First-principles data

Co3Pt2PdNi2 (Pmmm) | r²SCAN-L | net magnetic moment μ: 1.03 μ_B/atom